DFT results

CoSi film grown by thermal ALD from sequential Co(CO)3(NO) and SiH2I2 exposures, in that order, on Co/Si-terminated CoSi(100), doses: 10 Pa for 2 s then 100 Pa for 10 s, with 5 s purges by a mean-field microkinetic model on optB88-vdW//rev-vdW-DF2 (worse than guessing on published processes) (remark: this model missed its lab check; growth from the precursor alone may be false; the model has no sink for the precursor's carbon, so any that stays limits growth; some by-products' volatility is assumed; saturation is unsure, as dense layers rebuild the surface; self-limited growth, off the film's composition, with solid Si3N4 favoured; the precursor alone deposits more if its residues can form a compound) -> net Co growth per cycle (300 °C) 7.7 atoms/nm², net Si growth per cycle (300 °C) 15 atoms/nm²
thermal ALD of CoSi2 on Si-terminated CoSi2(111) from Co(CO)3(NO), then Si2H6, doses: 10 Pa for 2 s then 100 Pa for 10 s, with 5 s purges by a mean-field microkinetic model on r2SCAN+rVV10//rev-vdW-DF2 (worse than guessing on published processes) (remark: this model missed its lab check; the model has no sink for the precursor's carbon, so any that stays limits growth; saturation is unsure, as dense layers rebuild the surface; no growth of CoSi2, with solid Si3N4 favoured; that may be false, as this functional puts deposition too far uphill) -> net Co growth per cycle (200 °C) 0.00 atoms/nm², net Si growth per cycle (200 °C) 0.00 atoms/nm², net Co growth per cycle (400 °C) 0.00 atoms/nm², net Si growth per cycle (400 °C) 0.00 atoms/nm²